Simulation summary

Q: What does r²SCAN+rVV10 give for Ni lattice-matched in-plane to an V(110) substrate (1 monolayer) (remark: the slab's magnetism may be an artefact)?
A: The E_vac − EF is 4.27 eV, the shortest distance between the first layer and substrate V atoms is 2.36 Å, the first-layer Bader charge per atom is -0.42 e, the top-layer spin magnetic moment per atom (Hirshfeld, absolute value) is 0.01 Bohr magnetons and the surface d-band center vs. EF, top layer is -1.48 eV.

Task: estimate the optB88-vdW//r²SCAN+rVV10 result for (cyclopentadienyl)tris(dimethylamido)hafnium adsorbed on a full inhibitor layer of CF3COOH (bound by CF3COOH → C2O2F3* + ½ H2; 6.3 per nm²), less one molecule per cell, on bare Ru(0001) (1.57 nm² cell) (remark: not checked against measurements; the adsorbed precursor is ionized, so this holds only at about one per cell).
Answer: adsorption energy for molecular (undissociated) adsorption, negative if favorable -1.15 eV

Task: estimate the HSE06 on r²SCAN+rVV10 geometries result for La,Ti-codoped polar orthorhombic (Pca2_1) HfO2 with La on 12.5% and Ti on 6.25% of the cation sites and compensating vacancies on 3.12% of the O sites (stress-free, one quasi-random Hf26La4Ti2O62 cell, uniform polarization reversal with oxygen crossing the cation planes, through Pbcm) (remark: not checked against measurements; the polar phase is strongly distorted; includes an atom's hop to another site).
Answer: barrier height for polarization switching 257.7 meV per formula unit

Task: estimate the r²SCAN+rVV10 result for the band of the antisymmetric N-H stretch of NH2 bonded to Si (2 modes per cell) at the reacting site after the step N-H* + Hf(NMe2)4 → N-Hf(NMe2)3* + HNMe2 on β-Si3N4(0001) with surface densities of 6.0 nm⁻² for NH2 and 6.0 nm⁻² for NH (1.5 nm² cell) (remark: such values missed their lab check in r2SCAN+rVV10; the product may have lower forms).
Answer: harmonic vibrational frequency of the band's lowest mode 3571 cm-1 and harmonic vibrational frequency of the band's highest mode 3598 cm-1

Task: estimate the HSE06 on r²SCAN geometries result for an O atom (bonded to 1 In and 3 Zn; 3.67 Å from the defect) at interstitial H (charge -1; as H on metal; nearest metals Zn at 1.7 Å, Zn at 1.8 Å, In at 2.2 Å, Zn at 3.3 Å and Zn at 3.3 Å) in amorphous indium zinc oxide with an atomic In:Zn ratio of 1:1 (remark: such values missed their lab check; a learned potential made the glass; usually not the lowest form at this charge; includes a lasting rearrangement of the glass).
Answer: C_Q(¹⁷O) -2.34 MHz

Q: What does PBE0-D3(BJ)//ωB97X-D3(BJ) give for the ZrCl⁻ + O dissociation channel of electron attachment to an isolated ZrOCl molecule (remark: not checked against measurements)?
A: The thermochemical threshold at 0 K is 6.69 eV.

Task: estimate the ωB97M-V//r²SCAN+rVV10 result for the ligand transfer O* + SOCl2 → O-SOCl* + Cl*, which hands Cl to a top Mo atom (originally bonded to 6 O) on clean (010)-oriented α-MoO3 slab (1.29 nm² cell) (remark: not checked against measurements; the ligand ends on another atom; the slab may be too thin).
Answer: reaction energy from the separated reactants to the product, at the best site found 0.69 eV

Task: estimate the r2SCAN result for interstitial-type H defect in an electrode/dielectric/electrode stack of W(110) and amorphous Al2O3 (1.1 Å from the electrode's outer plane at interface 1, 8.8×10¹³ per cm²) (remark: one site in one model; unstable Bader basins).
Answer: Bader electrons gained by the electrode from the defect -0.37 and qB(H), the net Bader charge -0.49 e